Relaxed structures from a DFT study of the etch step (*O)SiF3 + Cl(g) → *O• + SiClF3(g) (Cl• breaking the last Si-O back bond, from the Si side; once the site has reacted with 1 HF) on α-quartz SiO2(0001) with 9.7 F per nm²

They can include metastable forms and reference structures, such as a clean host or a free molecule. Learned potentials proposed many of the starting structures, and made any amorphous part.

A slab (ClF15H15O70Si35, net moment 1 μB), relaxed in r2SCAN+rVV10 with the first 56 atoms held:
136
Lattice="12.8783 0 0 -6.4392 11.153 0 0 0 25" pbc="T T F"
O 4.898 0.035 6
H 0.004 0.703 6.009
O 0.299 1.628 6
H 8.283 2.296 6.009
O 8.578 3.221 6
H 3.683 3.89 6.009
O 3.978 4.815 6
H -0.916 5.483 6.009
O -0.621 6.408 6
H 7.363 7.076 6.009
O 7.658 8.001 6
H 2.764 8.669 6.009
O 3.058 9.595 6
H -1.836 10.263 6.009
H 6.634 0.006 6.192
H 2.035 1.599 6.192
H 10.314 3.192 6.192
H 5.714 4.786 6.192
H 1.115 6.379 6.192
H -3.484 7.972 6.192
H 4.794 9.565 6.192
O 7.541 0.274 6.441
O 2.942 1.867 6.441
O -1.658 3.46 6.441
O 6.621 5.053 6.441
O 2.022 6.647 6.441
O -2.578 8.24 6.441
O 5.701 9.833 6.441
Si 4.106 0.968 7.098
Si -0.493 2.562 7.098
Si 7.786 4.155 7.098
Si 3.187 5.748 7.098
Si -1.413 7.341 7.098
Si 6.866 8.935 7.098
Si 2.267 10.528 7.098
O 9.677 0.513 7.697
O 5.077 2.107 7.697
O 0.478 3.7 7.697
O 8.757 5.293 7.697
O 4.157 6.887 7.697
O -0.442 8.48 7.697
O -5.042 10.073 7.697
O -0.869 1.538 8.291
O 7.41 3.131 8.291
O 2.81 4.724 8.291
O -1.789 6.317 8.291
O 6.49 7.911 8.291
O 1.891 9.504 8.291
O -2.709 11.097 8.291
Si 10.744 0.739 8.89
Si 6.144 2.333 8.89
Si 1.545 3.926 8.89
Si -3.054 5.519 8.89
Si 5.225 7.113 8.89
Si 0.625 8.706 8.89
Si -3.974 10.299 8.89
O 6.631 0.92 9.496
O 2.048 2.524 9.513
O 10.322 4.111 9.495
O 5.728 5.706 9.492
O 1.125 7.297 9.492
O -3.465 8.894 9.492
O 4.792 10.475 9.482
O 10.052 1.578 10.089
O 5.451 3.174 10.083
O 0.846 4.765 10.084
O 9.123 6.367 10.082
O 4.491 7.938 10.067
O -0.078 9.54 10.085
O -4.676 11.143 10.075
Si 1.722 1.472 10.701
Si 10 3.073 10.69
Si 5.403 4.667 10.687
Si 0.804 6.258 10.687
Si -3.798 7.864 10.694
Si 4.428 9.432 10.663
Si -0.142 11.034 10.688
O 2.951 9.715 11.246
O 4.83 0.136 11.307
O 0.252 1.749 11.307
O 8.535 3.338 11.31
O 3.939 4.928 11.305
O -0.661 6.517 11.305
O 7.62 8.17 11.306
O 7.376 0.081 11.877
O 2.798 1.648 11.898
O -1.792 3.27 11.874
O 6.496 4.87 11.861
O 1.896 6.449 11.865
O -2.706 8.036 11.872
O 5.478 9.592 11.868
Si 4.136 0.984 12.497
Si -0.481 2.567 12.489
Si 7.806 4.174 12.486
Si 3.207 5.749 12.49
Si -1.393 7.343 12.486
Si 6.848 8.984 12.471
Si 2.261 10.528 12.46
O 5.126 2.16 13.015
O -5.099 10.197 12.981
O 9.695 0.502 13.052
O 0.496 3.691 13.11
O 8.788 5.31 13.079
O 4.185 6.881 13.091
O -0.399 8.469 13.082
O -0.868 1.552 13.688
O 7.43 3.184 13.704
O 2.824 4.738 13.688
O -1.765 6.34 13.696
O 6.497 7.979 13.689
O 1.922 9.517 13.672
O 3.872 0.032 13.763
H -5.398 10.662 13.772
Si 10.786 0.668 14.222
Si 6.206 2.285 14.207
Si -2.987 5.466 14.24
Si 5.305 7.065 14.237
Si 0.729 8.604 14.223
Si 1.621 3.848 14.251
F 6.756 0.866 14.611
F 5.893 5.664 14.65
F 1.301 7.194 14.617
F 2.185 2.435 14.664
F 10.434 4.058 14.682
F 4.935 10.424 14.65
F -2.841 8.898 14.898
Si -2.964 10.447 15.111
F 10.128 1.304 15.487
F 5.532 2.896 15.478
F 0.994 4.48 15.534
F 9.244 6.133 15.502
F 4.648 7.687 15.512
F 0.103 9.227 15.514
F -4.445 10.77 15.536
F -2.042 10.914 16.278
Cl -3.391 8.008 17.828

A slab (ClF15H15O70Si35, net moment 1 μB), relaxed in r2SCAN+rVV10 with the first 56 atoms held:
136
Lattice="12.8783 0 0 -6.4392 11.153 0 0 0 25" pbc="T T F"
O 4.898 0.035 6
H 0.004 0.703 6.009
O 0.299 1.628 6
H 8.283 2.296 6.009
O 8.578 3.221 6
H 3.683 3.89 6.009
O 3.978 4.815 6
H -0.916 5.483 6.009
O -0.621 6.408 6
H 7.363 7.076 6.009
O 7.658 8.001 6
H 2.764 8.669 6.009
O 3.058 9.595 6
H -1.836 10.263 6.009
H 6.634 0.006 6.192
H 2.035 1.599 6.192
H 10.314 3.192 6.192
H 5.714 4.786 6.192
H 1.115 6.379 6.192
H -3.484 7.972 6.192
H 4.794 9.565 6.192
O 7.541 0.274 6.441
O 2.942 1.867 6.441
O -1.658 3.46 6.441
O 6.621 5.053 6.441
O 2.022 6.647 6.441
O -2.578 8.24 6.441
O 5.701 9.833 6.441
Si 4.106 0.968 7.098
Si -0.493 2.562 7.098
Si 7.786 4.155 7.098
Si 3.187 5.748 7.098
Si -1.413 7.341 7.098
Si 6.866 8.935 7.098
Si 2.267 10.528 7.098
O 9.677 0.513 7.697
O 5.077 2.107 7.697
O 0.478 3.7 7.697
O 8.757 5.293 7.697
O 4.157 6.887 7.697
O -0.442 8.48 7.697
O -5.042 10.073 7.697
O -0.869 1.538 8.291
O 7.41 3.131 8.291
O 2.81 4.724 8.291
O -1.789 6.317 8.291
O 6.49 7.911 8.291
O 1.891 9.504 8.291
O -2.709 11.097 8.291
Si 10.744 0.739 8.89
Si 6.144 2.333 8.89
Si 1.545 3.926 8.89
Si -3.054 5.519 8.89
Si 5.225 7.113 8.89
Si 0.625 8.706 8.89
Si -3.974 10.299 8.89
O 6.629 0.92 9.495
O 2.045 2.526 9.516
O 10.332 4.111 9.487
O 5.725 5.702 9.487
O 1.126 7.298 9.49
O -3.48 8.888 9.495
O 4.794 10.474 9.48
O 10.057 1.58 10.089
O 5.447 3.169 10.087
O 0.841 4.77 10.081
O 9.13 6.354 10.089
O 4.494 7.938 10.068
O -0.08 9.542 10.085
O -4.665 11.146 10.079
Si 1.722 1.476 10.707
Si 10.013 3.077 10.689
Si 5.397 4.667 10.683
Si 0.798 6.263 10.686
Si -3.823 7.85 10.687
Si 4.432 9.433 10.664
Si -0.134 11.035 10.691
O 2.953 9.712 11.243
O 4.845 0.145 11.327
O 0.256 1.745 11.317
O 8.545 3.349 11.296
O 3.933 4.933 11.302
O -0.669 6.547 11.299
O 7.582 8.106 11.283
O 7.385 0.082 11.876
O 2.815 1.658 11.891
O -1.779 3.276 11.87
O 6.489 4.859 11.858
O 1.887 6.453 11.866
O -2.742 8.053 11.881
O 5.48 9.595 11.871
Si 4.125 0.968 12.517
Si -0.479 2.558 12.505
Si 7.805 4.17 12.475
Si 3.204 5.76 12.487
Si -1.413 7.361 12.481
Si 6.846 8.966 12.453
Si 2.267 10.522 12.462
O -5.156 10.221 12.931
H -4.201 10.145 13.029
O 9.697 0.492 13.056
O 0.51 3.677 13.119
O 8.771 5.312 13.079
O 4.186 6.892 13.084
O -0.442 8.498 13.094
O 5.093 2.09 13.153
O -0.892 1.568 13.706
O 7.434 3.158 13.674
O 2.826 4.754 13.69
O -1.785 6.352 13.683
O 6.511 7.962 13.676
O 1.911 9.497 13.657
O -2.706 11.062 13.687
Si 10.788 0.651 14.233
Si -3.013 5.492 14.245
Si 5.315 7.055 14.226
Si 0.703 8.617 14.223
Si 6.257 2.254 14.26
Si 1.641 3.838 14.252
F 6.85 0.843 14.627
F 2.248 2.439 14.648
F 5.889 5.642 14.618
F 1.242 7.194 14.62
F 10.403 4.094 14.719
F 4.91 10.4 14.654
Si -2.928 10.638 15.226
F -2.745 9.078 15.259
F 10.114 1.282 15.495
F 1.019 4.448 15.548
F 9.219 6.21 15.475
F 4.675 7.663 15.515
F 0.104 9.263 15.515
F 5.66 2.882 15.559
F -4.367 10.972 15.715
F 4.551 0.202 16.137
Cl -3.309 8.859 18.218

A slab (F12H15O70Si34, net moment 1 μB), relaxed in r2SCAN+rVV10 with the first 56 atoms held:
131
Lattice="12.8783 0 0 -6.4392 11.153 0 0 0 25" pbc="T T F"
O 4.898 0.035 6
H 0.004 0.703 6.009
O 0.299 1.628 6
H 8.283 2.296 6.009
O 8.578 3.221 6
H 3.683 3.89 6.009
O 3.978 4.815 6
H -0.916 5.483 6.009
O -0.621 6.408 6
H 7.363 7.076 6.009
O 7.658 8.001 6
H 2.764 8.669 6.009
O 3.058 9.595 6
H -1.836 10.263 6.009
H 6.634 0.006 6.192
H 2.035 1.599 6.192
H 10.314 3.192 6.192
H 5.714 4.786 6.192
H 1.115 6.379 6.192
H -3.484 7.972 6.192
H 4.794 9.565 6.192
O 7.541 0.274 6.441
O 2.942 1.867 6.441
O -1.658 3.46 6.441
O 6.621 5.053 6.441
O 2.022 6.647 6.441
O -2.578 8.24 6.441
O 5.701 9.833 6.441
Si 4.106 0.968 7.098
Si -0.493 2.562 7.098
Si 7.786 4.155 7.098
Si 3.187 5.748 7.098
Si -1.413 7.341 7.098
Si 6.866 8.935 7.098
Si 2.267 10.528 7.098
O 9.677 0.513 7.697
O 5.077 2.107 7.697
O 0.478 3.7 7.697
O 8.757 5.293 7.697
O 4.157 6.887 7.697
O -0.442 8.48 7.697
O -5.042 10.073 7.697
O -0.869 1.538 8.291
O 7.41 3.131 8.291
O 2.81 4.724 8.291
O -1.789 6.317 8.291
O 6.49 7.911 8.291
O 1.891 9.504 8.291
O -2.709 11.097 8.291
Si 10.744 0.739 8.89
Si 6.144 2.333 8.89
Si 1.545 3.926 8.89
Si -3.054 5.519 8.89
Si 5.225 7.113 8.89
Si 0.625 8.706 8.89
Si -3.974 10.299 8.89
O 6.653 0.921 9.479
O 2.041 2.516 9.499
O 10.315 4.111 9.497
O 5.727 5.708 9.5
O 1.123 7.296 9.493
O -3.466 8.891 9.49
O 4.794 10.478 9.491
O 10.048 1.577 10.085
O 5.449 3.172 10.083
O 0.848 4.763 10.084
O 9.123 6.368 10.085
O 4.501 7.942 10.073
O -0.077 9.542 10.081
O -4.676 11.133 10.087
Si 1.717 1.476 10.698
Si 9.99 3.07 10.691
Si 5.397 4.663 10.689
Si 0.803 6.256 10.688
Si -3.775 7.861 10.692
Si 4.428 9.436 10.67
Si -0.144 11.042 10.673
O 4.821 0.168 11.245
O 0.241 1.745 11.295
O 8.522 3.329 11.303
O 3.931 4.927 11.303
O -0.663 6.512 11.307
O 7.645 8.177 11.326
O 2.958 9.713 11.265
O 7.367 0.078 11.871
O 2.791 1.653 11.887
O -1.801 3.268 11.871
O 6.484 4.86 11.869
O 1.892 6.446 11.868
O -2.694 8.042 11.875
O 5.494 9.592 11.873
Si 4.105 0.925 12.496
Si -0.489 2.56 12.484
Si 7.787 4.143 12.492
Si 3.195 5.734 12.494
Si -1.386 7.336 12.494
Si 6.825 8.935 12.487
Si 2.248 10.533 12.469
O 9.683 0.51 13.052
O 5.108 2.063 13.069
O 0.486 3.69 13.097
O 8.769 5.279 13.089
O 4.174 6.865 13.106
O -0.398 8.452 13.105
O -5.07 10.131 13.065
O -0.882 1.554 13.683
O 7.403 3.141 13.693
O 2.814 4.72 13.688
O -1.792 6.337 13.695
O 6.475 7.953 13.71
O 1.908 9.527 13.682
O -2.624 11.05 13.693
H -3.505 10.656 13.761
Si 10.785 0.656 14.217
Si 6.204 2.221 14.233
Si 1.603 3.834 14.25
Si -3.004 5.45 14.246
Si 0.724 8.611 14.248
Si 5.278 7.036 14.264
F 6.807 0.828 14.645
F 1.318 7.204 14.63
F 4.922 10.399 14.616
F 2.15 2.425 14.674
F 10.428 4.05 14.695
F 5.876 5.641 14.671
F 10.14 1.272 15.499
F 5.561 2.852 15.509
F 0.971 4.49 15.52
F 9.23 6.138 15.494
F 4.637 7.668 15.539
F 0.106 9.215 15.547

A slab (F12H15O70Si34, net moment 1 μB), relaxed in r2SCAN+rVV10 with the first 56 atoms held:
131
Lattice="12.8783 0 0 -6.4392 11.153 0 0 0 25" pbc="T T F"
O 4.898 0.035 6
H 0.004 0.703 6.009
O 0.299 1.628 6
H 8.283 2.296 6.009
O 8.578 3.222 6
H 3.683 3.89 6.009
O 3.978 4.815 6
H -0.916 5.483 6.009
O -0.621 6.408 6
H 7.363 7.076 6.009
O 7.658 8.001 6
H 2.764 8.669 6.009
O 3.058 9.595 6
H -1.836 10.263 6.009
H 6.634 0.006 6.192
H 2.035 1.599 6.192
H 10.314 3.192 6.192
H 5.714 4.786 6.192
H 1.115 6.379 6.192
H -3.484 7.972 6.192
H 4.794 9.565 6.192
O 7.541 0.274 6.441
O 2.942 1.867 6.441
O -1.658 3.46 6.441
O 6.621 5.054 6.441
O 2.022 6.647 6.441
O -2.578 8.24 6.441
O 5.701 9.833 6.441
Si 4.106 0.968 7.098
Si -0.493 2.562 7.098
Si 7.786 4.155 7.098
Si 3.186 5.748 7.098
Si -1.413 7.342 7.098
Si 6.866 8.935 7.098
Si 2.267 10.528 7.098
O 9.677 0.514 7.697
O 5.077 2.107 7.697
O 0.478 3.7 7.697
O 8.757 5.293 7.697
O 4.157 6.887 7.697
O -0.442 8.48 7.697
O -5.042 10.073 7.697
O -0.869 1.538 8.291
O 7.41 3.131 8.291
O 2.81 4.724 8.291
O -1.789 6.317 8.291
O 6.49 7.911 8.291
O 1.891 9.504 8.291
O -2.709 11.097 8.291
Si 10.744 0.739 8.89
Si 6.144 2.333 8.89
Si 1.545 3.926 8.89
Si -3.054 5.519 8.89
Si 5.224 7.113 8.89
Si 0.625 8.706 8.89
Si -3.974 10.299 8.89
O 6.639 0.921 9.492
O 2.038 2.518 9.502
O 10.32 4.108 9.492
O 5.722 5.701 9.488
O 1.126 7.297 9.491
O -3.47 8.893 9.495
O 4.795 10.475 9.478
O 10.055 1.576 10.091
O 5.448 3.167 10.089
O 0.856 4.767 10.088
O 9.125 6.362 10.084
O 4.512 7.944 10.08
O -0.077 9.539 10.085
O -4.686 11.138 10.073
Si 1.705 1.472 10.693
Si 9.997 3.071 10.689
Si 5.395 4.665 10.683
Si 0.812 6.261 10.691
Si -3.803 7.858 10.693
Si 4.46 9.441 10.676
Si -0.139 11.034 10.683
O 4.825 0.149 11.276
O 0.237 1.749 11.302
O 8.525 3.325 11.297
O 3.932 4.926 11.305
O -0.654 6.516 11.31
O 7.612 8.139 11.306
O 2.988 9.717 11.278
O 7.376 0.071 11.876
O 2.795 1.651 11.875
O -1.8 3.277 11.874
O 6.482 4.851 11.864
O 1.908 6.463 11.865
O -2.709 8.033 11.871
O 5.539 9.63 11.856
Si 4.07 0.893 12.498
Si -0.488 2.569 12.491
Si 7.778 4.126 12.485
Si 3.214 5.757 12.493
Si -1.399 7.334 12.487
Si 6.888 8.995 12.478
Si 2.262 10.527 12.474
O -5.044 10.211 12.964
O 9.678 0.513 13.07
O 0.497 3.697 13.094
O 8.753 5.246 13.115
O 4.215 6.878 13.087
O -0.418 8.454 13.107
O 5.032 1.966 13.229
O -0.89 1.576 13.698
O 7.37 3.091 13.651
O 2.821 4.75 13.691
O -1.8 6.325 13.683
O 6.52 8.006 13.705
O 1.904 9.515 13.677
O -2.732 10.992 13.712
H -4.716 10.29 13.865
Si 10.781 0.674 14.232
Si 1.613 3.856 14.245
Si 5.335 7.066 14.232
Si 0.715 8.604 14.241
Si 6.221 2.185 14.294
Si -3.013 5.454 14.256
F 5.939 5.666 14.629
F 1.3 7.195 14.623
F 6.843 0.802 14.706
F 2.172 2.449 14.67
F 10.421 4.068 14.743
F 4.914 10.422 14.652
F 10.128 1.304 15.505
F 0.973 4.499 15.518
F 9.223 6.178 15.486
F 4.68 7.665 15.519
F 0.103 9.214 15.542
F 5.645 2.851 15.584

A slab (F12H15O70Si34, net moment 1 μB), relaxed in r2SCAN+rVV10 with the first 56 atoms held:
131
Lattice="12.8783 0 0 -6.4392 11.153 0 0 0 25" pbc="T T F"
O 4.898 0.035 6
H 0.004 0.703 6.009
O 0.299 1.628 6
H 8.283 2.296 6.009
O 8.578 3.221 6
H 3.683 3.89 6.009
O 3.978 4.815 6
H -0.916 5.483 6.009
O -0.621 6.408 6
H 7.363 7.076 6.009
O 7.658 8.001 6
H 2.764 8.669 6.009
O 3.058 9.595 6
H -1.836 10.263 6.009
H 6.634 0.006 6.192
H 2.035 1.599 6.192
H 10.314 3.192 6.192
H 5.714 4.786 6.192
H 1.115 6.379 6.192
H -3.484 7.972 6.192
H 4.794 9.565 6.192
O 7.541 0.274 6.441
O 2.942 1.867 6.441
O -1.658 3.46 6.441
O 6.621 5.053 6.441
O 2.022 6.647 6.441
O -2.578 8.24 6.441
O 5.701 9.833 6.441
Si 4.106 0.968 7.098
Si -0.493 2.562 7.098
Si 7.786 4.155 7.098
Si 3.187 5.748 7.098
Si -1.413 7.341 7.098
Si 6.866 8.935 7.098
Si 2.267 10.528 7.098
O 9.677 0.513 7.697
O 5.077 2.107 7.697
O 0.478 3.7 7.697
O 8.757 5.293 7.697
O 4.157 6.887 7.697
O -0.442 8.48 7.697
O -5.042 10.073 7.697
O -0.869 1.538 8.291
O 7.41 3.131 8.291
O 2.81 4.724 8.291
O -1.789 6.317 8.291
O 6.49 7.911 8.291
O 1.891 9.504 8.291
O -2.709 11.097 8.291
Si 10.744 0.739 8.89
Si 6.144 2.333 8.89
Si 1.545 3.926 8.89
Si -3.054 5.519 8.89
Si 5.225 7.113 8.89
Si 0.625 8.706 8.89
Si -3.974 10.299 8.89
O 6.638 0.92 9.492
O 2.038 2.518 9.501
O 10.319 4.108 9.491
O 5.723 5.701 9.488
O 1.126 7.297 9.491
O -3.469 8.893 9.494
O 4.796 10.476 9.479
O 10.054 1.576 10.09
O 5.449 3.166 10.089
O 0.856 4.766 10.088
O 9.125 6.362 10.084
O 4.514 7.944 10.08
O -0.077 9.538 10.085
O -4.687 11.138 10.073
Si 1.705 1.472 10.691
Si 9.996 3.072 10.688
Si 5.396 4.664 10.683
Si 0.813 6.26 10.691
Si -3.801 7.858 10.692
Si 4.461 9.441 10.676
Si -0.14 11.033 10.683
O 4.824 0.144 11.277
O 0.238 1.75 11.301
O 8.526 3.325 11.298
O 3.934 4.926 11.306
O -0.653 6.515 11.311
O 7.613 8.141 11.305
O 2.99 9.717 11.278
O 7.376 0.071 11.876
O 2.795 1.65 11.874
O -1.8 3.277 11.873
O 6.483 4.851 11.864
O 1.909 6.463 11.864
O -2.708 8.033 11.87
O 5.541 9.631 11.856
Si 4.069 0.891 12.498
Si -0.488 2.57 12.489
Si 7.779 4.126 12.486
Si 3.215 5.757 12.493
Si -1.398 7.335 12.487
Si 6.89 8.996 12.478
Si 2.262 10.527 12.473
O -5.032 10.205 12.964
O 9.678 0.513 13.071
O 0.497 3.698 13.093
O 8.754 5.246 13.117
O 4.215 6.879 13.087
O -0.418 8.456 13.107
O 5.034 1.964 13.226
O -0.887 1.575 13.695
O 7.37 3.091 13.652
O 2.821 4.75 13.691
O -1.8 6.328 13.684
O 6.52 8.01 13.706
O 1.905 9.515 13.678
O -2.736 10.998 13.717
H -4.76 10.313 13.88
Si 10.782 0.675 14.231
Si 1.612 3.858 14.244
Si 5.335 7.068 14.232
Si 0.715 8.605 14.241
Si 6.22 2.185 14.293
Si -3.008 5.448 14.255
F 5.94 5.67 14.63
F 1.3 7.195 14.623
F 6.841 0.802 14.707
F 2.169 2.45 14.67
F 10.433 4.058 14.727
F 4.917 10.424 14.651
F 10.131 1.305 15.504
F 0.972 4.502 15.517
F 9.232 6.157 15.496
F 4.678 7.668 15.518
F 0.103 9.214 15.541
F 5.64 2.851 15.581

A slab (ClF15H15O70Si35, net moment 1 μB), relaxed in r2SCAN+rVV10 with the first 56 atoms held:
136
Lattice="12.8783 0 0 -6.4392 11.153 0 0 0 25" pbc="T T F"
O 4.898 0.035 6
H 0.004 0.703 6.009
O 0.299 1.628 6
H 8.283 2.296 6.009
O 8.578 3.221 6
H 3.683 3.89 6.009
O 3.978 4.815 6
H -0.916 5.483 6.009
O -0.621 6.408 6
H 7.363 7.076 6.009
O 7.658 8.001 6
H 2.764 8.669 6.009
O 3.058 9.595 6
H -1.836 10.263 6.009
H 6.634 0.006 6.192
H 2.035 1.599 6.192
H 10.314 3.192 6.192
H 5.714 4.786 6.192
H 1.115 6.379 6.192
H -3.484 7.972 6.192
H 4.794 9.565 6.192
O 7.541 0.274 6.441
O 2.942 1.867 6.441
O -1.658 3.46 6.441
O 6.621 5.053 6.441
O 2.022 6.647 6.441
O -2.578 8.24 6.441
O 5.701 9.833 6.441
Si 4.106 0.968 7.098
Si -0.493 2.562 7.098
Si 7.786 4.155 7.098
Si 3.187 5.748 7.098
Si -1.413 7.341 7.098
Si 6.866 8.935 7.098
Si 2.267 10.528 7.098
O 9.677 0.513 7.697
O 5.077 2.107 7.697
O 0.478 3.7 7.697
O 8.757 5.293 7.697
O 4.157 6.887 7.697
O -0.442 8.48 7.697
O -5.042 10.073 7.697
O -0.869 1.538 8.291
O 7.41 3.131 8.291
O 2.81 4.724 8.291
O -1.789 6.317 8.291
O 6.49 7.911 8.291
O 1.891 9.504 8.291
O -2.709 11.097 8.291
Si 10.744 0.739 8.89
Si 6.144 2.333 8.89
Si 1.545 3.926 8.89
Si -3.054 5.519 8.89
Si 5.225 7.113 8.89
Si 0.625 8.706 8.89
Si -3.974 10.299 8.89
O 6.631 0.92 9.494
O 2.05 2.525 9.515
O 10.319 4.11 9.495
O 5.728 5.706 9.494
O 1.127 7.297 9.49
O -3.466 8.894 9.493
O 4.792 10.475 9.481
O 10.051 1.578 10.089
O 5.453 3.174 10.085
O 0.845 4.765 10.082
O 9.123 6.366 10.083
O 4.49 7.938 10.066
O -0.077 9.54 10.086
O -4.677 11.143 10.074
Si 1.722 1.471 10.701
Si 9.999 3.072 10.691
Si 5.403 4.667 10.688
Si 0.804 6.259 10.685
Si -3.801 7.863 10.694
Si 4.427 9.432 10.662
Si -0.141 11.034 10.687
O 2.95 9.716 11.245
O 4.83 0.136 11.303
O 0.252 1.747 11.306
O 8.536 3.336 11.315
O 3.937 4.924 11.305
O -0.661 6.523 11.302
O 7.617 8.167 11.305
O 7.376 0.082 11.878
O 2.796 1.642 11.902
O -1.791 3.27 11.872
O 6.496 4.869 11.864
O 1.895 6.45 11.863
O -2.711 8.035 11.875
O 5.476 9.593 11.868
Si 4.135 0.977 12.497
Si -0.48 2.566 12.488
Si 7.804 4.172 12.49
Si 3.207 5.751 12.488
Si -1.395 7.346 12.484
Si 6.845 8.98 12.47
Si 2.26 10.527 12.461
O 5.121 2.154 13.019
O -5.101 10.193 12.982
O 9.695 0.5 13.054
O 0.496 3.691 13.108
O 8.787 5.305 13.09
O 4.188 6.881 13.085
O -0.409 8.475 13.085
O -0.867 1.55 13.687
O 7.424 3.183 13.708
O 2.821 4.744 13.689
O -1.763 6.339 13.692
O 6.492 7.975 13.685
O 1.918 9.515 13.671
O 3.877 0.015 13.758
H -5.411 10.669 13.761
Si 10.788 0.666 14.222
Si 6.2 2.283 14.211
Si 1.621 3.85 14.249
Si -2.969 5.443 14.234
Si 5.296 7.072 14.243
Si 0.72 8.612 14.225
F 6.754 0.866 14.617
F 10.464 4.03 14.644
F 1.285 7.201 14.626
F 2.191 2.439 14.661
F 5.872 5.67 14.669
F 4.939 10.424 14.653
F -2.893 8.921 14.974
Si -2.994 10.479 15.121
F 10.131 1.302 15.488
F 5.523 2.894 15.48
F 0.991 4.479 15.533
F 9.286 6.078 15.525
F 4.612 7.708 15.497
F 0.093 9.243 15.512
F -4.47 10.851 15.518
F -2.079 10.95 16.293
Cl 7.565 7.828 16.957
